Computed values

When Sr2HfPbO6 in Fm-3m (at 3 GPa) is calculated with mBJ, the mean electron mass is 0.44 electron masses.
When Zn6SSe3Te2 in P3m1 (at 1.5 GPa) is calculated with DFT (PBE), the mean electron mass is 0.09 electron masses.
When GaAl2N3 in Cmc2_1 (+1.5% shear strain between [010] and [100]) is calculated with DFT (PBEsol), the mean electron mass is 0.28 electron masses.
When SnGeSiO6 in P2 is calculated with WC, the mean electron mass is 0.49 electron masses.
We ran DFT (PBE) on MgZn5O6 in Cm (+2.4% uniaxial strain along [100], other dimensions held) and found that its mean electron mass is 0.18 electron masses.
We ran r2SCAN meta-GGA on BaAu2O4 in I4_1/a (remark: doubtful) and found that its mean electron mass is 3.04 electron masses.
We ran DFT-LDA on TiWO5 in I4mm (remark: doubtful) and found that its mean electron mass is 0.36 electron masses.
When Zn2SeTe in P3m1 (+2% biaxial strain in the (10-10) plane, other dimensions held) is calculated with DFT (PBE) (remark: doubtful: the gap is so narrow that the bands may be inverted), the mean electron mass is 0.06 electron masses.
When a 2D sheet of HSnPO3 (+2.25% uniaxial strain in its plane, at right angles to a shortest lattice vector) is calculated with SCAN, the mean electron mass is 1.73 electron masses.
In experiments on unstrained TiO2 (anatase, I41/amd), the electron mass is 1 m_e (smallest effective mass, slightly oxygen-deficient). When TiO2 in P3_221 (+2.4% biaxial strain in the (11-20) plane, other dimensions held) is calculated with GFN1-xTB (tight binding) (remark: doubtful), the mean electron mass is 2.15 electron masses.
We ran PBEsol+D3(BJ) on SrGa2As2 in P2_1/c (-3% biaxial strain in the (001) plane) and found that its mean electron mass is 0.28 electron masses.
We ran DFT (PBEsol) on Pb2SnTiO6 in P4/mmm (remark: doubtful) and found that its mean electron mass is 0.70 electron masses.
We ran DFT (PBE) on LaTiTaO6 in Pna2_1 (-1.5% biaxial strain in the (001) plane) (remark: doubtful) and found that its mean electron mass is 1.82 electron masses.
We ran vdW-DF-cx on InGaS2 in P6_3mc and found that its mean electron mass is 0.15 electron masses.
When YScAlN3 in Imm2 is calculated with DFT (PBE) (remark: doubtful), the mean electron mass is 0.28 electron masses.
When Sn2ZrTiO6 in Pmm2 (+3% uniaxial strain along [010]) is calculated with r2SCAN meta-GGA (remark: doubtful), the mean electron mass is 1.51 electron masses.
When Bi2PbHfO6 in R-3 (at 3 GPa) is calculated with DFT (PBE), the mean electron mass is 0.64 electron masses.
We ran DFT-LDA on InGaAl2O6 in Cm (+1.5% uniaxial strain along [001]) and found that its mean electron mass is 0.30 electron masses.
Experimentally, WO3 (P21/c) has an electron mass of 0.9 m_e (298 K, approximate value). When WO3 in P-42_1m is calculated with DFT (PBE) (remark: doubtful), the mean electron mass is 0.36 electron masses.
We ran PW91 on MgCd4ZnS6 in P3m1 and found that its mean electron mass is 0.16 electron masses.
We ran WC on ScAlO3 in I4/mcm and found that its mean electron mass is 1.17 electron masses.
We ran DFT (PBE) on CuAgN2O4 in Cm (remark: doubtful) and found that its mean electron mass is 2.76 electron masses.
We ran GLLB-SC on Pb4Zr2Sb2O13 in Imm2 and found that its mean electron mass is 0.40 electron masses.
When NaLiNb2O6 in R3 is calculated with DFT (PBE), the mean electron mass is 1.27 electron masses.